Ru(0001)-(2×2) with 0.25 ML of O in hcp sites, surface Ru atom (bonded to 9 Ru, and to O of the adsorbate; 1.2 Å below the adsorbate-free surface's top heavy atom) beside intact adsorbed SO2, adsorbed at a surface density of 0.99 × 10¹⁴ per cm²
functional: r2SCAN+rVV10
length of the shortest ruthenium–ruthenium bond: 2.57 angstrom
max. Ru-Ru bond distance: 2.73 angstrom
Ru–O bond length to the adsorbate: 2.14 angstrom